We ran rev-vdW-DF2 on Fe$_{2}$PAsSe$_{6}$ (Cm) and found that its average of the 6 shortest interatomic distances from the Fe site is 2.405 Å.